{"formula": "2-atom Re cluster on Si(100)-(2×1):H with one H on each dimer atom", "case": "lowest form found, including any reaction with the surface", "xc": "DFT (PBEsol)", "remark": "the same calculation in r2SCAN+rVV10 missed its lab check; an atom lies within the surface; includes the cost of raising sunken adatoms to the surface; it reacts with the surface, and a lower structure may well be missing", "Eb = [n E_adatom/slab − E_cluster/slab − (n − 1) E_slab]/n [eV]": 0.28}
{"formula": "adsorbed Zn4 cluster on an α-cristobalite SiO2(101) slab with areal densities of 2.4 nm⁻² for OSi(CH3)3 and 2.4 nm⁻² for OH", "case": "lowest form found, unreacted with the surface", "xc": "HSE06+D3(BJ)//r2SCAN+rVV10", "remark": "the same calculation in r2SCAN+rVV10 missed its lab check; an atom lies within the surface; includes the cost of raising sunken adatoms to the surface", "Eb = [n E_adatom/slab − E_cluster/slab − (n − 1) E_slab]/n [eV]": -0.04}
{"formula": "supported cluster of 4 rhenium atoms on bare β-Si3N4(0001)", "case": "lowest form found, unreacted with the surface", "xc": "r2SCAN+rVV10", "remark": "this method missed its lab check; the surface is metastable, as it has a lower form", "Eb = [n E_adatom/slab − E_cluster/slab − (n − 1) E_slab]/n [eV]": 0.58, "energy required to detach a single atom from the cluster onto the bare surface as an isolated adatom [eV]": -0.11, "per-atom energy with the bulk metal as zero [eV]": 1.62, "binding energy per atom relative to free atoms (positive = bound) [eV]": 6.34}
{"formula": "Fe_2 cluster on 1L-MoSe2", "case": "lowest form found, unreacted with the surface", "xc": "r2SCAN+rVV10", "remark": "this method missed its lab check; rests on an intact structure that is metastable against reacting with the surface; the flat form isn't level", "Eb = [n E_adatom/slab − E_cluster/slab − (n − 1) E_slab]/n [eV]": 0.17, "energy required to detach a single atom from the cluster onto the bare surface as an isolated adatom [eV]": 0.34, "per-atom energy with the bulk metal as zero [eV]": 3.05, "binding energy per atom relative to free atoms (positive = bound) [eV]": 1.83}
{"formula": "cluster of 3 Pt atoms on the clean rutile TiO2(110) surface", "case": "lowest form found, unreacted with the surface", "xc": "rev-vdW-DF2", "remark": "the same calculation in r2SCAN+rVV10 missed its lab check; depends on the slab's thickness", "Eb = [n E_adatom/slab − E_cluster/slab − (n − 1) E_slab]/n [eV]": 1.28, "energy required to detach a single atom from the cluster onto the bare surface as an isolated adatom [eV]": 2.54, "per-atom energy with the bulk metal as zero [eV]": 2.09}